Calculated properties

We ran PBEsol ΔSCF on r2SCAN+rVV10 geometries on a surface Ni atom (bonded to 6 Al and 3 Ni, and to S of the adsorbate; 0.1 Å below the adsorbate-free surface's top heavy atom) beside intact adsorbed SO2 on bare NiAl(110) (coverage 1.08 per nm²) (remark: its lab check passed, but had no case like this) and found that its BE(Ni 2p3/2) relative to the Fermi edge with single-line experimental calibration is 853.00 eV and its nickel 2p3/2 core-electron binding energy shift (ΔCEBE) from the same level in the substrate is 0.13 eV.